Computed values

Within PBEsol, Ru2HfZr (P4/mmm) (with the lattice vectors of ZrTaRu2) is found to have a density of states N(E) averaged over approximately E_F ± 0.2 eV of 0.344 states/eV per atom, an average band velocity magnitude at E_F of 5.220 10⁵ m/s, a Drude plasma energy ħω_p averaged over directions of 4.916 eV, an intraband plasma frequency ω_p (E ∥ ab) of 5.074 eV, an intraband plasma energy for polarisation parallel to the c axis of 4.582 eV and a ρ_0λ averaged over transport directions of 14.95 10⁻¹⁶ Ω m².

Within LDA, MgSiN2 (Cm) is found to have a mean atomic volume of 10 Å³/atom.

Within HSE06, Al2GaBSb4 (Pm) is found to have an enthalpy of formation of 0.0 eV per atom.

Within AM05, K3TaS2Se2 (Fmm2) (remark: doubtful: it includes the strain energy of another functional's geometry) is found to have an enthalpy of formation of -1.1 eV per atom.

Within HSE06, MgCd4S5 (I-4m2) is found to have a minimum optical phonon frequency ω_min at the Γ point (imaginary modes negative) of 45.08 1/cm.

SnBaS2 (P2_1/m) was studied in PBEsol, where its minimum optical phonon frequency ω_min at the Γ point (imaginary modes negative) equals 27.87 1/cm.

B3N2P (Imm2) was studied in GFN1-xTB (tight binding), where its minimum optical phonon frequency ω_min at the Γ point (imaginary modes negative) equals 352.2 1/cm.

Within HSE06, ZnAu2Sc2In3 (P-4m2) is found to have an enthalpy of formation of -0.4 eV per atom.

CuLiP2 (C2/m) was studied in PET-MAD-S 1.6 (machine-learned potential) (remark: without LO-TO splitting), where its highest-frequency Γ mode without LO–TO splitting equals 482 1/cm.

Ga3V2Ti (Cmmm) (+1.2% uniaxial deformation along [010]) was studied in PBEsol (remark: without LO-TO splitting), where its highest-frequency Γ mode without LO–TO splitting equals 316 1/cm.

Within SevenNet-l3i5 (machine-learned potential), Zn2BeS3 (P3m1) is found to have a C44 of 30.56 GPa, a Hill-averaged Poisson ratio of 0.305, a longitudinal acoustic velocity (polycrystalline average) of 5.896 km/s, a shear sound speed (polycrystalline) of 3.123 km/s and a Debye temperature (elastic) of 394.5 K.

Within BLYP, Zr8Pd (I4/mmm) (remark: doubtful: it includes the strain energy of another functional's geometry) is found to have an enthalpy of formation of -0.1 eV per atom.

Within HSE06, AlGa2P3 (I-4m2) ((001) plane strained biaxially by -0.75%) is found to have a calculated E_g of 2.2 eV.

MoRu (Pmma) was studied in HSE06, where its density of states N(E) averaged over approximately E_F ± 0.2 eV equals 0.851 states/eV per atom and its average band velocity magnitude at E_F equals 4.272 10⁵ m/s.

Within PET-MAD-S 1.6 (machine-learned potential), Hg2Cd3S4Te (Imm2) (at a pressure of 2 GPa) is found to have a minimum optical phonon frequency ω_min at the Γ point (imaginary modes negative) of 19.55 1/cm.

Within r2SCAN, Rh3TaTi4 (P4/mmm) is found to have a minimum optical phonon frequency ω_min at the Γ point (imaginary modes negative) of 66.75 1/cm.